DFT results

compound, symmetry, case, functional, remark, result
MnP-type platinum monosilicide, -, "relaxed using the r2SCAN functional, b the shortest axis and c the longest", LAK + Boltzmann transport with a constant relaxation time, the same calculation in r2SCAN missed its lab check on Hall coefficients for a constant mean free path; the lattice has imaginary phonons at 295 K in one or more functionals; the mean Hall coefficient's sign depends on the scattering that is assumed, "ordinary low-field Hall coefficient RH for B ∥ a at 295 K (negative for electrons) 2.37 ×10⁻¹⁰ m³/C; low-field ordinary Hall constant at 295 K for a field applied along the b direction (positive if hole-like) -3.83 ×10⁻¹⁰ m³/C; initial slope dρ_H/dB of the ordinary Hall resistivity at 295 K for B ∥ c (negative if electron-like) 2.89 ×10⁻¹⁰ m³/C; ordinary Hall effect (OHE) coefficient averaged over orientations at 295 K (weak field, negative for electrons) 0.476 ×10⁻¹⁰ m³/C"
Pd₃In, #221, DFT-r2SCAN optimised crystal structure, LAK + Boltzmann transport with a constant relaxation time, the same calculation in r2SCAN missed its lab check on Hall coefficients for a constant mean free path; the mean Hall coefficient's sign depends on the scattering that is assumed, "ordinary RH (295 K, B → 0) -1.68 ×10⁻¹⁰ m³/C"
PtSbS, #198, DFT-r2SCAN optimised crystal structure, HSE06 + Boltzmann transport with a constant mean free path, the same calculation in r2SCAN missed its lab check; the mean Hall coefficient's sign depends on the scattering that is assumed, "ordinary RH (295 K, B → 0) 6.79 ×10⁻¹⁰ m³/C"
Hf₂PdH₂, #139, DFT-r2SCAN optimised crystal structure, HSE06 + Boltzmann transport with a constant relaxation time, the same calculation in r2SCAN missed its lab check on Hall coefficients for a constant mean free path; a component's sign depends on the scattering that is assumed, "ordinary low-field Hall coefficient RH for B ∥ a at 295 K (negative for electrons) -1.00 ×10⁻¹⁰ m³/C; initial slope dρ_H/dB of the ordinary Hall resistivity at 295 K for B ∥ c (negative if electron-like) 1.04 ×10⁻¹⁰ m³/C; ordinary Hall effect (OHE) coefficient averaged over orientations at 295 K (weak field, negative for electrons) -0.322 ×10⁻¹⁰ m³/C"
B2 TiRu, #221, DFT-r2SCAN optimised crystal structure, LAK + Boltzmann transport with a constant mean free path, the same calculation in r2SCAN missed its lab check, "ordinary RH (295 K, B → 0) 2.46 ×10⁻¹⁰ m³/C"
HfOsP, #189, DFT-r2SCAN optimised crystal structure, LAK + Boltzmann transport with a constant relaxation time, the same calculation in r2SCAN missed its lab check on Hall coefficients for a constant mean free path; a component's sign depends on the scattering that is assumed; so anisotropic that a polycrystal's value can lie far from the mean, "ordinary low-field Hall coefficient RH for B ∥ a at 295 K (negative for electrons) -0.317 ×10⁻¹⁰ m³/C; initial slope dρ_H/dB of the ordinary Hall resistivity at 295 K for B ∥ c (negative if electron-like) 15.0 ×10⁻¹⁰ m³/C; ordinary Hall effect (OHE) coefficient averaged over orientations at 295 K (weak field, negative for electrons) 4.80 ×10⁻¹⁰ m³/C"
Lu3Pd2Ga9, Immm, "r2SCAN structure, axes a < b < c", PBEsol + Boltzmann transport with a constant relaxation time, the same calculation in r2SCAN missed its lab check on Hall coefficients for a constant mean free path; a component's sign depends on the scattering that is assumed, "ordinary low-field Hall coefficient RH for B ∥ a at 295 K (negative for electrons) 4.77 ×10⁻¹⁰ m³/C; low-field ordinary Hall constant at 295 K for a field applied along the b direction (positive if hole-like) 1.69 ×10⁻¹⁰ m³/C; initial slope dρ_H/dB of the ordinary Hall resistivity at 295 K for B ∥ c (negative if electron-like) 6.61 ×10⁻¹⁰ m³/C; ordinary Hall effect (OHE) coefficient averaged over orientations at 295 K (weak field, negative for electrons) 4.36 ×10⁻¹⁰ m³/C"
CaZn2Ge2, I4/mmm, r2SCAN structure, r2SCAN + Boltzmann transport with a constant relaxation time, this method missed its lab check on Hall coefficients for a constant mean free path; a component's sign depends on the scattering that is assumed, "ordinary low-field Hall coefficient RH for B ∥ a at 295 K (negative for electrons) 6.47 ×10⁻¹⁰ m³/C; initial slope dρ_H/dB of the ordinary Hall resistivity at 295 K for B ∥ c (negative if electron-like) 2.09 ×10⁻¹⁰ m³/C; ordinary Hall effect (OHE) coefficient averaged over orientations at 295 K (weak field, negative for electrons) 5.01 ×10⁻¹⁰ m³/C"
cubic Laves phase Au₂Pb, -, DFT-r2SCAN optimised crystal structure, r2SCAN + SOC + Boltzmann transport with a constant relaxation time, the same calculation in r2SCAN missed its lab check on Hall coefficients for a constant mean free path, "ordinary RH (295 K, B → 0) -39.9 ×10⁻¹⁰ m³/C"
K₂SrIn₇, #63, r2SCAN-optimized geometry with lattice parameters a < b < c, LAK + Boltzmann transport with a constant relaxation time, the same calculation in r2SCAN missed its lab check on Hall coefficients for a constant mean free path, "ordinary low-field Hall coefficient RH for B ∥ a at 295 K (negative for electrons) -4.67 ×10⁻¹⁰ m³/C; low-field ordinary Hall constant at 295 K for a field applied along the b direction (positive if hole-like) 13.5 ×10⁻¹⁰ m³/C; initial slope dρ_H/dB of the ordinary Hall resistivity at 295 K for B ∥ c (negative if electron-like) 15.8 ×10⁻¹⁰ m³/C; ordinary Hall effect (OHE) coefficient averaged over orientations at 295 K (weak field, negative for electrons) 8.21 ×10⁻¹⁰ m³/C"
Heusler Pd2HfAl, Fm-3m, r2SCAN structure, LAK + Boltzmann transport with a constant mean free path, the same calculation in r2SCAN missed its lab check; the lattice has imaginary phonons at 295 K in one or more functionals, "ordinary RH (295 K, B → 0) 0.130 ×10⁻¹⁰ m³/C"
NbNiSi, #62, "relaxed using the r2SCAN functional, b the shortest axis and c the longest", r2SCAN + Boltzmann transport with a constant mean free path, "this method missed its lab check; a component's sign depends on the scattering that is assumed; the bands' parts of the mean Hall coefficient nearly cancel, so unequal scattering could change even its sign", "ordinary low-field Hall coefficient RH for B ∥ a at 295 K (negative for electrons) 0.883 ×10⁻¹⁰ m³/C; low-field ordinary Hall constant at 295 K for a field applied along the b direction (positive if hole-like) -1.84 ×10⁻¹⁰ m³/C; initial slope dρ_H/dB of the ordinary Hall resistivity at 295 K for B ∥ c (negative if electron-like) -3.96 ×10⁻¹⁰ m³/C; ordinary Hall effect (OHE) coefficient averaged over orientations at 295 K (weak field, negative for electrons) -1.64 ×10⁻¹⁰ m³/C"
rock-salt yttrium monoantimonide, #225, DFT-r2SCAN optimised crystal structure, r2SCAN + SOC + Boltzmann transport with a constant relaxation time, "the same calculation in r2SCAN missed its lab check on Hall coefficients for a constant mean free path; without dispersion, so weakly bound layers or chains may lie too far apart; the mean Hall coefficient's sign depends on the scattering that is assumed", "ordinary RH (295 K, B → 0) -7.24 ×10⁻¹⁰ m³/C"
Ta₃Ru₅B₂, #127, DFT-r2SCAN optimised crystal structure, HSE06 + Boltzmann transport with a constant mean free path, the same calculation in r2SCAN missed its lab check; so anisotropic that a polycrystal's value can lie far from the mean, "ordinary low-field Hall coefficient RH for B ∥ a at 295 K (negative for electrons) -6.09 ×10⁻¹⁰ m³/C; initial slope dρ_H/dB of the ordinary Hall resistivity at 295 K for B ∥ c (negative if electron-like) 112 ×10⁻¹⁰ m³/C; ordinary Hall effect (OHE) coefficient averaged over orientations at 295 K (weak field, negative for electrons) 33.1 ×10⁻¹⁰ m³/C"
Li₂PdIn, #216, DFT-r2SCAN optimised crystal structure, LAK + Boltzmann transport with a constant mean free path, the same calculation in r2SCAN missed its lab check; the mean Hall coefficient's sign depends on the scattering that is assumed, "ordinary RH (295 K, B → 0) -0.031 ×10⁻¹⁰ m³/C"
Y₂Ni₂In, #127, DFT-r2SCAN optimised crystal structure, HSE06 + Boltzmann transport with a constant mean free path, the same calculation in r2SCAN missed its lab check; a component's sign depends on the scattering that is assumed, "ordinary low-field Hall coefficient RH for B ∥ a at 295 K (negative for electrons) 1.62 ×10⁻¹⁰ m³/C; initial slope dρ_H/dB of the ordinary Hall resistivity at 295 K for B ∥ c (negative if electron-like) 1.52 ×10⁻¹⁰ m³/C; ordinary Hall effect (OHE) coefficient averaged over orientations at 295 K (weak field, negative for electrons) 1.59 ×10⁻¹⁰ m³/C"
TaMo2B2, P4/mbm, r2SCAN structure, LAK + Boltzmann transport with a constant mean free path, the same calculation in r2SCAN missed its lab check, "ordinary low-field Hall coefficient RH for B ∥ a at 295 K (negative for electrons) -2.04 ×10⁻¹⁰ m³/C; initial slope dρ_H/dB of the ordinary Hall resistivity at 295 K for B ∥ c (negative if electron-like) -2.23 ×10⁻¹⁰ m³/C; ordinary Hall effect (OHE) coefficient averaged over orientations at 295 K (weak field, negative for electrons) -2.10 ×10⁻¹⁰ m³/C"
Co₂Al₉, #14, r2SCAN-optimized geometry with lattice parameters a < b < c, PBEsol + Boltzmann transport with a constant mean free path, the same calculation in r2SCAN missed its lab check; so anisotropic that a polycrystal's value can lie far from the mean, "ordinary Hall effect (OHE) coefficient averaged over orientations at 295 K (weak field, negative for electrons) 2.49 ×10⁻¹⁰ m³/C"
rock-salt HfC, Fm-3m, r2SCAN structure, LAK + Boltzmann transport with a constant mean free path, the same calculation in r2SCAN missed its lab check; the mean Hall coefficient's sign depends on the scattering that is assumed, "ordinary RH (295 K, B → 0) -4.59 ×10⁻¹⁰ m³/C"
Ba₂PdP₃, #14, r2SCAN-optimized geometry with lattice parameters a < b < c, r2SCAN + Boltzmann transport with a constant mean free path, "this method missed its lab check; without dispersion, so weakly bound layers or chains may lie too far apart; a component's sign depends on the scattering that is assumed; the bands' parts of the mean Hall coefficient nearly cancel, so unequal scattering could change even its sign; so anisotropic that a polycrystal's value can lie far from the mean", "ordinary Hall effect (OHE) coefficient averaged over orientations at 295 K (weak field, negative for electrons) 0.335 ×10⁻¹⁰ m³/C"
Ni3Sn-type lanthanum trialuminide, -, DFT-r2SCAN optimised crystal structure, PBEsol + Boltzmann transport with a constant mean free path, the same calculation in r2SCAN missed its lab check; the mean Hall coefficient's sign depends on the scattering that is assumed; so anisotropic that a polycrystal's value can lie far from the mean, "ordinary low-field Hall coefficient RH for B ∥ a at 295 K (negative for electrons) 2.51 ×10⁻¹⁰ m³/C; initial slope dρ_H/dB of the ordinary Hall resistivity at 295 K for B ∥ c (negative if electron-like) -10.0 ×10⁻¹⁰ m³/C; ordinary Hall effect (OHE) coefficient averaged over orientations at 295 K (weak field, negative for electrons) -1.67 ×10⁻¹⁰ m³/C"
TiCuGe, #62, "relaxed using the r2SCAN functional, b the shortest axis and c the longest", r2SCAN + SOC + Boltzmann transport with a constant relaxation time, the same calculation in r2SCAN missed its lab check on Hall coefficients for a constant mean free path, "ordinary low-field Hall coefficient RH for B ∥ a at 295 K (negative for electrons) 0.291 ×10⁻¹⁰ m³/C; low-field ordinary Hall constant at 295 K for a field applied along the b direction (positive if hole-like) 5.62 ×10⁻¹⁰ m³/C; initial slope dρ_H/dB of the ordinary Hall resistivity at 295 K for B ∥ c (negative if electron-like) 4.58 ×10⁻¹⁰ m³/C; ordinary Hall effect (OHE) coefficient averaged over orientations at 295 K (weak field, negative for electrons) 3.50 ×10⁻¹⁰ m³/C"
TlMo6S8, R-3, r2SCAN structure, r2SCAN + Boltzmann transport with a constant relaxation time, this method missed its lab check on Hall coefficients for a constant mean free path, "ordinary low-field Hall coefficient RH for B ∥ a at 295 K (negative for electrons) -12.2 ×10⁻¹⁰ m³/C; initial slope dρ_H/dB of the ordinary Hall resistivity at 295 K for B ∥ c (negative if electron-like) -7.55 ×10⁻¹⁰ m³/C; ordinary Hall effect (OHE) coefficient averaged over orientations at 295 K (weak field, negative for electrons) -10.6 ×10⁻¹⁰ m³/C"
Y₆Pt₁₃Ga₄, #229, DFT-r2SCAN optimised crystal structure, PBEsol + Boltzmann transport with a constant relaxation time, the same calculation in r2SCAN missed its lab check on Hall coefficients for a constant mean free path; the mean Hall coefficient's sign depends on the scattering that is assumed, "ordinary RH (295 K, B → 0) -2.26 ×10⁻¹⁰ m³/C"
Li3Au, Fm-3m, r2SCAN structure, LAK + Boltzmann transport with a constant relaxation time, the same calculation in r2SCAN missed its lab check on Hall coefficients for a constant mean free path; the lattice has imaginary phonons at 295 K in one or more functionals; the mean Hall coefficient's sign depends on the scattering that is assumed, "ordinary RH (295 K, B → 0) 0.801 ×10⁻¹⁰ m³/C"
C11b Ti₂Pd, -, DFT-r2SCAN optimised crystal structure, r2SCAN + Boltzmann transport with a constant relaxation time, this method missed its lab check on Hall coefficients for a constant mean free path, "ordinary low-field Hall coefficient RH for B ∥ a at 295 K (negative for electrons) 0.681 ×10⁻¹⁰ m³/C; initial slope dρ_H/dB of the ordinary Hall resistivity at 295 K for B ∥ c (negative if electron-like) -0.726 ×10⁻¹⁰ m³/C; ordinary Hall effect (OHE) coefficient averaged over orientations at 295 K (weak field, negative for electrons) 0.212 ×10⁻¹⁰ m³/C"
rock-salt SnP, Fm-3m, r2SCAN structure, r2SCAN + SOC + Boltzmann transport with a constant mean free path, the same calculation in r2SCAN missed its lab check, "ordinary RH (295 K, B → 0) -2.36 ×10⁻¹⁰ m³/C"
A15 Ta₃Sn, -, DFT-r2SCAN optimised crystal structure, r2SCAN + Boltzmann transport with a constant relaxation time, this method missed its lab check on Hall coefficients for a constant mean free path, "ordinary RH (295 K, B → 0) 4.62 ×10⁻¹⁰ m³/C"
Pd₅Al₃, #55, "after r2SCAN structural relaxation, unit cell with c < a < b", r2SCAN + SOC + Boltzmann transport with a constant mean free path, the same calculation in r2SCAN missed its lab check; a component's sign depends on the scattering that is assumed, "ordinary low-field Hall coefficient RH for B ∥ a at 295 K (negative for electrons) -2.24 ×10⁻¹⁰ m³/C; low-field ordinary Hall constant at 295 K for a field applied along the b direction (positive if hole-like) -5.66 ×10⁻¹⁰ m³/C; initial slope dρ_H/dB of the ordinary Hall resistivity at 295 K for B ∥ c (negative if electron-like) -4.48 ×10⁻¹⁰ m³/C; ordinary Hall effect (OHE) coefficient averaged over orientations at 295 K (weak field, negative for electrons) -4.13 ×10⁻¹⁰ m³/C"
MgZn2-type ScRe₂, -, DFT-r2SCAN optimised crystal structure, PBEsol + Boltzmann transport with a constant relaxation time, the same calculation in r2SCAN missed its lab check on Hall coefficients for a constant mean free path; the mean Hall coefficient's sign depends on the scattering that is assumed, "ordinary low-field Hall coefficient RH for B ∥ a at 295 K (negative for electrons) -0.247 ×10⁻¹⁰ m³/C; initial slope dρ_H/dB of the ordinary Hall resistivity at 295 K for B ∥ c (negative if electron-like) 5.86 ×10⁻¹⁰ m³/C; ordinary Hall effect (OHE) coefficient averaged over orientations at 295 K (weak field, negative for electrons) 1.79 ×10⁻¹⁰ m³/C"
Zr5ZnSb3, P63/mcm, r2SCAN structure, r2SCAN + Boltzmann transport with a constant relaxation time, this method missed its lab check on Hall coefficients for a constant mean free path, "ordinary low-field Hall coefficient RH for B ∥ a at 295 K (negative for electrons) 7.26 ×10⁻¹⁰ m³/C; initial slope dρ_H/dB of the ordinary Hall resistivity at 295 K for B ∥ c (negative if electron-like) -24.5 ×10⁻¹⁰ m³/C; ordinary Hall effect (OHE) coefficient averaged over orientations at 295 K (weak field, negative for electrons) -3.32 ×10⁻¹⁰ m³/C"
ZrHg₃, #221, DFT-r2SCAN optimised crystal structure, r2SCAN + Boltzmann transport with a constant mean free path, this method missed its lab check; the lattice has imaginary phonons at 295 K in one or more functionals; the mean Hall coefficient's sign depends on the scattering that is assumed, "ordinary RH (295 K, B → 0) 2.04 ×10⁻¹⁰ m³/C"